compound, symmetry, case, theory, remark, result
wurtzite GaN, P63mc, "Be on Ga's site next to P on N's site, in its lowest form at each charge", DFT-HSE06, not checked against measurements, "lowest principal value of the elastic dipole (positive if it expands the crystal) (charge -1, Fermi level at the valence band top) 6.1 eV; middle principal value of the elastic dipole (positive if it expands the crystal) (charge -1, Fermi level at the valence band top) 8.5 eV; highest principal value of the elastic dipole (positive if it expands the crystal) (charge -1, Fermi level at the valence band top) 10.9 eV"
Cu2O (copper oxide), Pn-3m, "Ca in an interstitial position (Ca(i)), in the lowest form on its migration path", DD-r2SCAN, a rival form or path lies close; not checked against measurements, "lowest principal value of the elastic dipole (positive if it expands the crystal) (charge +2, Fermi level at the valence band top) 7.4 eV; middle principal value of the elastic dipole (positive if it expands the crystal) (charge +2, Fermi level at the valence band top) 8.4 eV; highest principal value of the elastic dipole (positive if it expands the crystal) (charge +2, Fermi level at the valence band top) 9.4 eV"